DFT results

At the r2SCAN+rVV10 level, a C atom (in C3H10N, which has no bond to the surface; bonded to 3 H and N) of reacted HNEtMe (turned into C3H10N (with H from the slab, with no bond to the surface)) on α-quartz SiO2(0001) surface at a geminal hydroxyl coverage of 9.7 nm⁻² (adsorption density 0.70 nm⁻²) (remark: other products may be lower) shows a C–H bond length of 1.09 angstrom, a C–N bond length of 1.47 angstrom and a Δz above the uppermost heavy atom of the adsorbate-free surface of 2.2 angstrom.